First-principles data

Calculations on the etch step (*N)2(*NH)Si(NH2) + HF(g) → (*N)2(*NH)SiF + NH3(g) (HF replacing NH2) on amorphous Si3N4 functionalized with NH2 (4.3/nm²) and NH (4.3/nm²) (initial d(Si-N) = 1.71, 1.71, 1.81, 1.85 Å at the reacting Si, 1.71 Å bond broken, cell area 1.16 nm²) with RPBE//r2SCAN+rVV10 (remark: not checked against measurements; a proton is already shared or passed in the adsorbed state; one patch of a glass that a learned potential made; one site of one small amorphous model; the surface is metastable, as it has a lower form) yield an energy of adsorption before reaction (negative = favourable) of -0.54 eV.
With ωB97M-V//r2SCAN+rVV10 with a CCSD(T) cluster correction, we obtain for the reaction O-V(NEtMe)3* + H2O → O-V(NEtMe)2(OH)* + HNEtMe (co-reactant's ligand exchange; following O-H* + V(NEtMe)4 → O-V(NEtMe)3* + HNEtMe; the grafted V is bonded to one O of the surface) on α-cristobalite SiO2(101) with 4.9 single Si-OH groups per nm² (periodic surface cell, 1.63 nm²) (remark: not checked against measurements) a ΔE_ads before reaction (negative if bound) of -0.59 eV, a reaction energy from separated reactants to separated products of 0.01 eV, an energy of the adsorbed products relative to the separated reactants, before desorption of -0.79 eV and a desorption energy E_des (gaseous product) of 0.80 eV.
Calculations on the reaction SnCl2(g) → SnCl2* (addition to dangling bonds; the Sn atom bridges the two sites) at the two atoms of one dimer (bare Ge and bare Ge) on clean Ge(001)-(2×1) (periodic surface cell, 2.56 nm²) with RPBE//r2SCAN+rVV10 (remark: not checked against measurements; one of the step's bonds has already formed) yield a ΔE_ads before reaction (negative if bound) of 0.02 eV.
With RPBE//r2SCAN+rVV10, we obtain for the reaction PH2C(CH3)3(g) → PH2* + C(CH3)3* (dissociative adsorption; the two halves go to the two atoms of one dimer) at whichever two nearby dimer atoms give the lowest path (bare Si and bare Si) on clean Si(001)-(2×1) (periodic surface cell, 2.36 nm²) (remark: not checked against measurements) a ΔE_ads before reaction (negative if bound) of -0.77 eV.